Simulation summary

1. V_N+H near the h-BN/1L-MoS2 interface, 1.8 Å into the h-BN from interface 1: r2SCAN+rVV10 (remark: one site in one model; shallow levels aren't counted; includes a wider rearrangement of the stack; its depth differs with its charge) stable charge with the Fermi level at the VBM of monolayer MoS2 2 e, stable charge with the Fermi level at the CBM of monolayer MoS2 0.00 e
2. S_O near the amorphous HfO2/MoS2 monolayer heterointerface, 6.0 Å deep in the a-HfO2 layer measured from interface 1, bonded to 3 Hf: TASK (remark: one site in one model; shallow levels aren't counted) stable charge with the Fermi level at the VBM of monolayer MoS2 2 e, stable charge with the Fermi level at the CBM of monolayer MoS2 0.00 e